Ga3AlP4 (P-43m), interstitial Ti, an ordered alloy by HSE06 (remark: a lower state may be missing; this method missed its lab check on levels) => zero phonon line (electron capture at charge +2) 1.51 eV, relaxation energy (electron capture at charge +2) 0.15 eV, mean phonon energy (electron capture at charge +2) 36 meV, lower bound on the Huang Rhys factor (electron capture at charge +2) 4.2, classical barrier to nonradiative capture (electron capture at charge +2) 3.09 eV, emission peak if radiative (electron capture at charge +2) 1.36 eV
cubic ordered In0.25Al0.75P (P-43m), Au at the Al position, ordered phase of the alloy by HSE06 => zero phonon line (hole capture at charge -2) 1.42 eV, relaxation energy (hole capture at charge -2) 0.19 eV, mean phonon energy (hole capture at charge -2) 33 meV, lower bound on the Huang Rhys factor (hole capture at charge -2) 5.7, classical barrier to nonradiative capture (hole capture at charge -2) 2.04 eV, emission peak if radiative (hole capture at charge -2) 1.24 eV
cubic ordered Mg0.25Zn0.75Se (P-43m), Ti at the Mg position, ordered phase of the alloy by r2SCAN with HSE06 band edges (remark: this method missed its lab check on levels) => zero phonon line (hole capture at charge 0) 1.67 eV, relaxation energy (hole capture at charge 0) 0.35 eV, mean phonon energy (hole capture at charge 0) 23 meV, lower bound on the Huang Rhys factor (hole capture at charge 0) 14.8, classical barrier to nonradiative capture (hole capture at charge 0) 1.27 eV, emission width at 300 K (hole capture at charge 0) 0.33 eV
hexagonal CdS, Pd interstitial by HSE06 (remark: a lower state may be missing; this method missed its lab check on levels) => zero phonon line (electron capture at charge +1) 1.38 eV, relaxation energy (electron capture at charge +1) 0.44 eV, mean phonon energy (electron capture at charge +1) 26 meV, lower bound on the Huang Rhys factor (electron capture at charge +1) 17.0, classical barrier to nonradiative capture (electron capture at charge +1) 0.51 eV, emission peak if radiative (electron capture at charge +1) 0.94 eV
ZrSiO4 (I41/amd), Pt on Si's site by DD-RSH-CAM => zero phonon line (electron capture at charge 0) 4.12 eV, relaxation energy (electron capture at charge 0) 1.67 eV, mean phonon energy (electron capture at charge 0) 74 meV, lower bound on the Huang Rhys factor (electron capture at charge 0) 22.5, classical barrier to nonradiative capture (electron capture at charge 0) 0.90 eV, emission peak if radiative (electron capture at charge 0) 2.45 eV